Simulation summary

PBEsol ΔSCF on r2SCAN+rVV10 geometries gives a surface Ir atom (bonded to O and 9 Ir, and to Ga of the adsorbate; 1.2 Å below the adsorbate-free surface's top heavy atom; one of 3 alike) beside reacted GaMe3 (split into CH3Ga (on Ir) and 2 × CH3 (on Ir)) on (2×2) phase of fcc-site O on Ir(111) at 1/4 ML coverage (0.98 nm⁻² coverage) (remark: its lab check passed, but had no case like this; other products may be lower) an Ir 4f7/2 BE (vs. EF, one-point calibration to experiment) of 60.67 eV and an Ir 4f7/2 chemical shift referenced to the substrate's own Ir 4f7/2 line of -0.13 eV.